Simulation summary

compound	space group	system	theory	result
GaBNP	P3m1	-	DFT-LDA	calculated bandgap energy 0.48 eV
Ag2Cu5Al5	P3m1	neutral silver vacancy defect (next to 9 Ag and 3 Al), 48-atom simulation cell	HSE06 hybrid DFT	electronic density of states near the Fermi level (within about 0.4 eV) 0.256 states/eV per atom
Zr2PtSi2(100) slab	Immm	film thickness 5.7 Å	r2SCAN meta-GGA	WF 4.13 eV
Ta2VMo3	P4/mmm	-	r2SCAN meta-GGA	average volume per atom 15.9 A^3/atom
V5WRu4(110) slab	P4/mmm	film thickness 4.2 Å	HSE06 hybrid DFT	calculated bandgap energy 0.00 eV
K5AuO2Te	P4/mmm	-	r2SCAN meta-GGA	E_form -1.21 eV/atom
β-GaSe	P63/mmc	V substituting for Ga, 1 in 16	r²SCAN+D3(BJ)	total spin moment per cell 2 μB; maximum local spin moment 1.921 μB
Al4Hf2ZrC6	R-3m	zinc at the aluminum position (site 1 of 2), 1 out of 16	r2SCAN meta-GGA	lattice parameter along the a axis 3.324 Å; c 49.03 Å; ⟨d⟩ from the doped site to its 4 NNs 2.141 Å; lattice volume change on a per-atom basis 0.270 %
NbPdCu4	F-43m	neutral copper on the niobium site, 24-atom simulation cell	HSE06 hybrid DFT	electronic density of states near the Fermi level (within about 0.4 eV) 0.340 states/eV per atom
FePt5(110) slab	P4/mmm	film thickness 5.8 Å	HSE06 hybrid DFT	WF 5.37 eV
BaCdOS	-	(11-20) film, around 8 Å in thickness, indices relative to the ordered structure's axes, outermost Ba exchanged for Ca	HSE06 hybrid DFT	electron affinity 2.77 eV
YSi3	I4/mmm	Ti substituting for Y (site 2 of 2), 25% Ti	r²SCAN+SOC	electronic density of states near the Fermi level (within about 0.4 eV) 0.431 states/eV per atom